Formula, Space group, Functional, D(E) averaged from about 0.2 eV below to about 0.2 eV above EF [states/eV per atom], Voigt–Reuss–Hill shear modulus [GPa], Hill-averaged Young's modulus [GPa], Poisson's ratio (Hill), Longitudinal wave speed cL in a polycrystal [km s⁻¹], Transverse wave speed cT in a polycrystalline solid [km s⁻¹]
Ca2HfTaN4, P2/m, PBEsol, 0.185, 150.1, 359.0, 0.196, 6.868, 4.223